Formula & Space group & Functional & Calculated E$_{g}$,dir − E$_{g}$ (G0W0, no excitonic effects) [eV] \\
\hline
monoclinic NbAlO$_{4}$ & C2/m, no. 12 & G₀W₀@r2SCAN & 0.21 \\
GaMgF$_{5}$ & C222$_{1}$, no. 20 & G₀W₀@r2SCAN & 0.11 \\
usovite (Al$_{2}$MgCaBa$_{2}$F$_{14}$) & - & G₀W₀@r2SCAN & 0.00 \\
YNaK$_{2}$F$_{6}$ & Fm$\bar{3}$m, no. 225 & G₀W₀@r2SCAN & 0.00 \\
AgBSe2 & I-42d & G₀W₀@r2SCAN & 0.00 \\
YBO$_{3}$ & Pnma, no. 62 & G₀W₀@r2SCAN & 0.02 \\
HfZrO4 & P21/c & G₀W₀@r2SCAN & 0.00 \\
ZnIn2Se4 & I-4 & G₀W₀@r2SCAN & 0.00 \\